Computed values

Calculations on molybdenum at the zinc position in ZnO (net magnetization 0 μB (q = +4), 1 μB (q = +3)) with DD-r2SCAN (remark: an unsure charge correction; such values missed their lab check) yield a spectral width of the emission at T = 0 K (e⁻ capture, initial q = +4) of 0.48 eV. Calculations on the reaction Na-O + H2 → Na-H + H-O of one molecule with one Na-O bond in Na2Si2O5 glass (one typical bond of length 2.23 Å, attacked Na linked to 5 O, leaving O linked to 1 Si and 3 Na making 97°, 97° and 134° with the bond, clean site before exposure) with r2SCAN+rVV10 (remark: a learned potential made the glass) yield a Bader atomic charge Q of the attacked sodium centre of 0.88 e and a Bader charge on the leaving O atom of -1.62 e. With LAK on r2SCAN geometries, we obtain for an In atom (neighbours O at 2.02, 2.08, 2.08 and 2.09 Å; nearest metal Ga at 3.17 Å; 6.15 Å from the defect) at an O vacancy holding one H (charge 0; as H on metal; the missing O was bonded to 2 In and 1 Ga; nearest metals Ga at 1.6 Å, In at 1.7 Å, Ga at 3.3 Å, In at 3.4 Å and Zn at 3.5 Å) in amorphous mixed oxide of indium, gallium and zinc in the atomic proportions 2:1:2 (remark: a learned potential made the glass; it may ionize in a larger cell; this form is never the stable one in HSE06) an integrated s spin density within the atom's PAW sphere of 0.001 electrons, a p-orbital spin population in the atom's PAW sphere of 0.000 electrons and a local d spin magnetization in the PAW sphere of 0.000 electrons. With rev-vdW-DF2, we obtain for SiH2CH3 on Si-terminated NbSi2(10-12) with 6.5 Br atoms per nm² preadsorbed (lateral cell area: 1.53 nm²) (remark: this method missed its lab check on clean surfaces; the surface itself rearranges) a formation energy relative to CH4(g), SiH4(g) and H2(g) of 0.01 eV and an adsorption energy relative to that on the clean surface (positive = destabilized) of 0.86 eV. Calculations on a single Nb atom adsorbed on the pristine β-Si3N4(0001) surface (no chemical reaction with the support) with DFT (PBEsol) (remark: the same calculation in r2SCAN+rVV10 missed its lab check; rests on an intact structure that is metastable against reacting with the surface; the program warned about an electronic state; the surface is metastable, as it has a lower form) yield an adatom binding energy Eb, free-atom reference (positive = bound) of 7.72 eV. With PBEsol on HSE06 geometries, we obtain for a pair made of yttrium at the aluminum position and carbon at the oxygen position in alpha-Al2O3 (charge 0, spin 1, about C1 symmetry, nucleus: Al with 5 O at 1.86 to 1.99 Å and 1 C at 1.96 Å, 1.96 Å from the atom with the most spin) a ²⁷Al CQ of -8.82 MHz and an atomic spin population (Voronoi partitioning) of 0.045 electrons. Calculations on Ni on Ga's site at the Ga core of the Frank partial of vacancy type in GaAs [F-43m] (Burgers vector 1/3⟨111⟩, line along ⟨110⟩, fault plane (111), lowest core structure found, one defect per 16.0 Å of line) with dielectric-dependent r2SCAN hybrid on r2SCAN geometries (remark: the same calculation in r2SCAN missed its lab check in Si) yield a defect–dislocation interaction energy at EF = Eg/2 above the VBM, attraction counted as positive, charge 0 at the core and -1 in bulk of 0.50 eV. Calculations on Hf0.5Zr0.5O2 with the antipolar Pbca structure (film constrained in plane to the (101) net of the polar phase, biaxially strained by +1%, own lowest-energy orientation, alloy modeled by one Hf16Zr16O64 SQS) with DFT-LDA (remark: not checked against measurements) yield a smallest of the three pseudocubic lattice parameters of 4.987 Å, an intermediate pseudocubic lattice constant of 5.047 Å and a largest of the three pseudocubic cell lengths of 5.212 Å. Calculations on atomic Cl adsorbed on Al-terminated D023-ZrAl3(110) with rev-vdW-DF2 (remark: this method missed its lab check on binding energies) yield a harmonic ΔG_ads at 200 °C, 10 Pa of -3.12 eV, a harmonic ΔG_ads at 300 °C, 10 Pa of -2.91 eV and a harmonic ΔG_ads at 400 °C, 10 Pa of -2.71 eV. Calculations on the aqueous cleavage of the Si-N bond of Si(NH2)3-NHSiF3 (a cluster model of silicon nitride) by HF with H3O⁺ (3 further explicit waters, etchant at 1 mol/L, its parts already together, associative path) with ωB97M-V/SMD//B3LYP-D4 (remark: this method missed its lab check) yield a Gibbs free energy of the reactant complex relative to the separated reactants at 25 °C of -30.7 kJ mol⁻¹, a Gibbs energy change from the separated reactants to the first intermediate (adduct) at 25 °C of -63.0 kJ mol⁻¹, a ΔG of the second intermediate vs. separated reactants (adduct, 25 °C) of -110.2 kJ mol⁻¹, a free-energy change at 25 °C on going from the isolated reactants to the third transition state (formation of the Si-O bond) of -86.2 kJ mol⁻¹, a ΔG(INT3, adduct) vs. separated reactants at 25 °C of -98.2 kJ mol⁻¹ and a ΔG(TS4) vs. separated reactants (4 H transfers, 25 °C) of -87.4 kJ mol⁻¹. With optB88-vdW//rev-vdW-DF2, we obtain for a layer of adsorbed CO on aluminum-terminated Ni2Al3 (10-11) (lateral cell area: 1.21 nm²) (remark: not checked against measurements; lies above a mixture of thinner and denser layers in rev-vdW-DF2) an integral adsorption energy per adsorbate at 8.3 nm⁻² (negative if bound) of -0.90 eV. With HSE06 hybrid DFT, we obtain for Al on C's site next to B on C's site in C [Fd-3m] (charge +1, spin 1/2, about Cs symmetry, nucleus: C with 4 C at 1.50 to 1.56 Å, 1.5 Å from the atom with the most spin, mean of 2 alike) (remark: probably depends on the cell's size) a ¹³C Fermi contact term a of -7.22 MHz, a dipolar ¹³C hyperfine coupling constant T (A∥ = a_iso + 2T) of 3.56 MHz, an atomic spin population (Voronoi partitioning) of 0.018 electrons, a PAW-sphere s spin population of the atom of -0.001 electrons and a p-orbital spin population in the atom's PAW sphere of 0.011 electrons. With r2SCAN+rVV10, we obtain for an isolated slab with 2 metal-atom layers built from bulk ferroelectric Pca21 ZrO2 in the (001) orientation (top and bottom surfaces each with 2 adsorbed H2O per 27 Å² cell, polar direction c) (remark: not checked against measurements; it may have no barrier to the lower form; sensitive to the arrangement of H; only metastable) a vacuum level of the positively polarized surface relative to the negatively polarized surface of -0.26 eV. Calculations on Rh on Ga's site in beta-Ga2O3 [C2/m] (charge +1, spin 1/2, on the Ga site with 6 O at a mean 2.00 Å, about Cs symmetry, nucleus: Rh with 6 O at 1.93 to 2.03 Å, part of the defect and with the most spin) with HSE06 hybrid DFT (remark: transition-metal guests' couplings missed their lab check; the orbital term is left out, and may be large) yield a principal component of the ¹⁰³Rh A tensor smallest in absolute value of 10.3 MHz, a second-largest-magnitude principal value of the ¹⁰³Rh hyperfine tensor of 22.7 MHz, a ¹⁰³Rh principal hyperfine coupling of largest magnitude of 84.3 MHz and a core-polarization part of the isotropic ¹⁰³Rh hyperfine coupling of 14.3 MHz. Calculations on a pair made of a boron monovacancy and silicon at the boron position in BN [F-43m] (ground-state structure at each charge state q) with HSE06 hybrid DFT (remark: not checked against measurements) yield a thermodynamic transition level ε(0/-1) relative to the valence band maximum at a hydrostatic volumetric strain of -1.5% of 2.172 eV, a thermodynamic transition level ε(0/-1) relative to the valence band maximum at a hydrostatic volumetric strain of +1.5% of 2.136 eV, a (0/-1) transition level above the valence band maximum under -2% biaxial (001) in-plane strain, for the lowest-energy orientation of 2.148 eV, a (0/-1) transition level above the valence band maximum under +2% biaxial (001) in-plane strain, for the lowest-energy orientation of 1.953 eV, a thermodynamic transition level (0/-1) relative to the valence band maximum, uniaxial stress along [110] giving -1% strain, energetically preferred orientation of 2.065 eV and a thermodynamic transition level (0/-1) relative to the valence band maximum, uniaxial stress along [110] giving +1% strain, energetically preferred orientation of 2.096 eV. With r2SCAN meta-GGA, we obtain for a Zn atom (bonded to 6 O; to 5 O without the defect; 3.52 Å from the defect) at interstitial H (charge -1; as a hydroxyl; nearest metals Ga at 2.3 Å, Ga at 2.6 Å, Ga at 2.7 Å, Zn at 3.0 Å and Ga at 3.2 Å) in amorphous Ga-Zn oxide (Ga:Zn = 5:1) (remark: not checked against measurements; a learned potential made the glass; metals trap two of the electrons; includes a lasting rearrangement of the glass; without the cell's charged background, about 0.2 eV higher per unit of positive charge; with the core hole its sign may differ) a Zn 1s binding energy shift in the initial-state approximation, relative to the Zn mean in the pristine film of -0.31 eV and a Zn 1s binding energy shift without final-state effects, relative to the same atom in the absence of the defect of -0.22 eV. With r2SCAN+rVV10, we obtain for polar Pca2₁ ZrO2 containing Ga on 6.25% of cation sites together with compensating O-site vacancies on 1.56% of O sites ((001) film, +1% biaxial strain, one Zr30Ga2O63 SQS, lowest-barrier unconstrained switching path found, 32 f.u.) (remark: not checked against measurements; the path passes a structure below both polar states) a polarization switching barrier of 18.5 meV per formula unit. Calculations on Al(Me-amd)(CH3)2 adsorbed on Al/Cu-terminated η2-CuAl(001) (axes b < c < a) (Me-amd: N,N'-dimethylacetamidinate) with rev-vdW-DF2 yield an adsorption-induced change in zero-point energy of 0.03 eV, a Bader net charge Q_ads of -1.61 e, a ΔWF on adsorption, 1.23 nm² per adsorbate of -0.11 eV and a top harmonic vibrational frequency of the adsorbed species of 3014 cm-1. Calculations on the CH2CHCH* + O* → CH2CHC* + OH* step on the (111) surface of Pt with rev-vdW-DF2 yield a stretched C-H bond length in the TS geometry (bond breaking) of 1.36 Å, a H-O bond length in the transition state (forming bond) of 1.29 Å, a ν‡ (magnitude of the imaginary frequency, fixed slab) of 1581 cm-1, a net atomic Bader charges summed over the adsorbate in the transition state of -0.63 e and a ZPE correction to Ea,fwd of -0.15 eV. With CCSD(T)//ωB97X-D3(BJ), we obtain for the protolytic elimination of HBr from TiH2Br2 + H2 to form TiH3Br in the gas phase (remark: the same calculation in ωB97M-V missed its lab check on transition metals' reaction enthalpies) a ΔH of reaction at 298 K of 206.0 kJ mol⁻¹. With DFT (PBEsol), we obtain for the band of the Si-O stretch of OH bonded to Hf and Si (one mode per cell) at the reacting site after the step O-Hf(C5H5)(OH)2* + H2O → O-Hf(OH)3* + CpH (earlier: HfCp(NMe2)3 binds at O-H and loses NMe2 as HNMe2, then H2O replaces the grafted group's NMe2 with OH, releasing HNMe2 (twice)) on OH-terminated α-cristobalite SiO2(101) with 4.9 single Si-OH groups per nm² (A_cell = 1.6 nm²) (remark: not checked against measurements; the product may have lower forms) an IR intensity per cell with the field normal to the surface of 1.1 km/mol. With r2SCAN + T-matrix, we obtain for niobium at the indium position in InAs (charge state +1, 1 unpaired electron) (remark: not checked against measurements; the defect's scattering is probably a little low; a charged defect's resonance can depend on the cell's size; leaves out scattering by the defect's spin or reorientation; the host's gap nearly or wholly closes in this functional; sensitive to a small gap between the defect's levels) a lowest resonance frequency of phonon scattering from scattering phase shifts, sharp and broad resonances alike of 1.9 THz. Calculations on missing O atom near the interface of amorphous La2O3 with amorphous SiO2 (depth in a-La2O3 = 0.5 Å, relative to interface 1) with HISS (remark: one site in one model; a nearby site is lower; a lower state of another sort isn't counted; a lower structure may be missing; the same calculation in HSE06 missed its lab check) yield a Fermi level above the amorphous La2O3 VBM at which charge states +2 and +1 have equal formation energy of 1.65 eV. With HSE06-D3(BJ)//r2SCAN+rVV10 with a ωB97M-V cluster correction, we obtain for the etch step (*Si)SiF3 → *SiF + SiF2(g) (SiF2 leaving; once the site has reacted with 2 HF) on (110) surface of silicon with every outermost atom terminated by a single hydrogen atom (1.25 nm² slab model) (remark: r2SCAN+rVV10 missed its lab check on barriers; a lower path may exist; may include the relief of strain in an etched pit) a backward activation energy Ea,b (adsorbed products as reference) of 1.29 eV.